DFT results

| Compound | Symmetry | Theory | EFG V_zz (Co) [×10²¹ V/m²] | Asymmetry parameter of the electric field gradient at Co | Magnitude of e²qQ/h at the Co site [MHz] | max. NQR freq. (Co) [MHz] | EFG V_zz (Ga) [×10²¹ V/m²] | Asymmetry parameter of the electric field gradient at Ga |
|---|---|---|---|---|---|---|---|---|
| GaCoFeMn | Pmmm | r²SCAN | -1.80 | 0.31 | 18.3 | 3.89 | 0.79 | 0.76 |